DFT results

Crystal; System; Functional; Remark; Average length of the bonds undergoing the stretching vibration [angstrom]
α-cristobalite SiO2(101) with a single-silanol density of 4.9 nm⁻²; band of the Si-O stretch of OH bonded to Hf and Si (one mode per cell) at the reacting site after the step O-Hf(NEtMe)(OH)2* + H2O → O-Hf(OH)3* + HNEtMe (earlier: Hf(NEtMe)4 binds at O-H and loses NEtMe as HNEtMe, then H2O replaces the grafted group's NEtMe with OH, releasing HNEtMe (twice)), 1.6 nm² cell; PBEsol; the product may have lower forms; 1.679